Calculated properties

WC predicts that wurtzite ZnO (P63mc) has a frequency of the lowest Γ-point optical mode (negative values denote imaginary frequencies) of 54.18 cm⁻¹. DFT (PBE) gives MgSnN2 (R3m) (+1% uniaxial strain along [0001]) a frequency of the lowest Γ-point optical mode (negative values denote imaginary frequencies) of 122.4 cm⁻¹. PET-OMAD-S+D3(BJ) (machine-learned potential) predicts that S2Se3TeZn6 (P3m1) has a frequency of the lowest Γ-point optical mode (negative values denote imaginary frequencies) of 30.48 cm⁻¹. PET-OMat-S (machine-learned potential) gives Ge3N8Zr3 (R-3m) a frequency of the lowest Γ-point optical mode (negative values denote imaginary frequencies) of 88.36 cm⁻¹. CHGNet 0.3.0 (machine-learned potential) predicts that Cd3SSe2 (P-3m1) has a frequency of the lowest Γ-point optical mode (negative values denote imaginary frequencies) of -109.8 cm⁻¹. Stillinger-Weber (force field) predicts that ordered HgS0.6Te0.4 (I-4m2) has a frequency of the lowest Γ-point optical mode (negative values denote imaginary frequencies) of 34.64 cm⁻¹. PET-MAD-S 1.6 (machine-learned potential) gives Cd3SSeTe (P3m1) a frequency of the lowest Γ-point optical mode (negative values denote imaginary frequencies) of 29.98 cm⁻¹. DFT (PBEsol) predicts that AgMgZn2 (Fm-3m) has a frequency of the lowest Γ-point optical mode (negative values denote imaginary frequencies) of 124.3 cm⁻¹. SevenNet-0 (machine-learned potential) predicts that O6Pb2TaY (P4/mmm) has a frequency of the lowest Γ-point optical mode (negative values denote imaginary frequencies) of -269.1 cm⁻¹. PET-OMAD-S (machine-learned potential) predicts that SiGe (P3m1) (-0.5% uniaxial strain along [1-100]) has a frequency of the lowest Γ-point optical mode (negative values denote imaginary frequencies) of 59.50 cm⁻¹. DFT (PBEsol) predicts that CaCd2P2 (P-3m1) (ε_[11-20] = -0.8%, uniaxial) has a frequency of the lowest Γ-point optical mode (negative values denote imaginary frequencies) of 76.97 cm⁻¹. MACE-MPA-0 (machine-learned potential) gives GeMg2NbO6 (R3) a frequency of the lowest Γ-point optical mode (negative values denote imaginary frequencies) of 140.2 cm⁻¹. MACE-MPA-0 (machine-learned potential) gives ordered Hf0.5Zr0.5O2 (P-4m2) (under biaxial strain of -1.5% in the (001) plane) a frequency of the lowest Γ-point optical mode (negative values denote imaginary frequencies) of 72.55 cm⁻¹. DFT (PBEsol) gives AlCu2InO4 (P2/m) a frequency of the lowest Γ-point optical mode (negative values denote imaginary frequencies) of 53.83 cm⁻¹. DFT (PBEsol) gives Mg3Zn2CdSe6 (P31m) a frequency of the lowest Γ-point optical mode (negative values denote imaginary frequencies) of 45.75 cm⁻¹, a direction-averaged optical dielectric constant of 6.006 and a n∞ (orientational average) of 2.451. DFT (LDA) predicts that ordered In0.5Al0.5N (P3m1) (+2% biaxial strain in (0001), no Poisson relaxation) has a frequency of the lowest Γ-point optical mode (negative values denote imaginary frequencies) of 151.1 cm⁻¹. DFT (PBEsol) predicts that Mg2O4Ti (Fd-3m) (lattice parameters set to Mg2SiO4 values) has a frequency of the lowest Γ-point optical mode (negative values denote imaginary frequencies) of 200.4 cm⁻¹, a direction-averaged optical dielectric constant of 3.769, a n∞ (orientational average) of 1.941 and an optical birefringence (extraordinary minus ordinary) of 0.000. In the lab, unstrained Mg2O4Ti (cubic, Fd-3m) shows a refractive index of 1.959 (at 589 nm). GFN1-xTB (tight binding) gives Ge2Si (I-4m2) (+2% biaxial strain in the (001) plane) a frequency of the lowest Γ-point optical mode (negative values denote imaginary frequencies) of 71.95 cm⁻¹. DFT (PBEsol) predicts that N2NbTi (Pmm2) has a frequency of the lowest Γ-point optical mode (negative values denote imaginary frequencies) of 222.7 cm⁻¹. PET-MAD-S 1.6 (machine-learned potential) gives InN6Sc4Y (C2/m) a frequency of the lowest Γ-point optical mode (negative values denote imaginary frequencies) of 132.8 cm⁻¹. PET-OMAD-S (machine-learned potential) predicts that GeSi7 (Amm2) has a frequency of the lowest Γ-point optical mode (negative values denote imaginary frequencies) of 80.74 cm⁻¹. DFT (PBEsol) gives BH4Na (P42/nmc) (initial symmetry P-421c) a frequency of the lowest Γ-point optical mode (negative values denote imaginary frequencies) of 106.0 cm⁻¹, a direction-averaged optical dielectric constant of 2.665, a n∞ (orientational average) of 1.633 and an optical birefringence (extraordinary minus ordinary) of -0.025. Experiment gives BH4Na (Fm-3m) a refractive index of 1.547 (at 589 nm). DFT (LDA) gives Li3Sb (P4/mmm) a frequency of the lowest Γ-point optical mode (negative values denote imaginary frequencies) of 220.0 cm⁻¹. DFT (LDA) predicts that hcp Ag has a frequency of the lowest Γ-point optical mode (negative values denote imaginary frequencies) of 74.57 cm⁻¹.